Calculated properties

[r²SCAN] Ni2GeP (111) surface (Pbcm, no. 57), ISPIN = 1: surface energy = 1.24 J m-2